Computed values

[r²SCAN] non-crystalline InGaZnO4 formed by cooling at 270 kelvin per picosecond, O atom (bonded to 2 In, 1 Ga and 1 Zn at 1.96 to 2.23 Å), undefected host, quenched structure no. 7 (remark: such values missed their lab check; a learned potential made the glass): quadrupole coupling C_Q of ¹⁷O = -4.13 MHz, field-gradient asymmetry η = 0.76